DFT results

Formula & Symmetry & Case & Theory & Volume per atom [Å^3/atom] \\
\hline
Cr$_{2}$RuBC & Pnnm & - & GGA-PBE & 9.6 \\
La2PdNiGa4 & Amm2 & +1% uniaxial strain along [010] & revPBE & 21.6 \\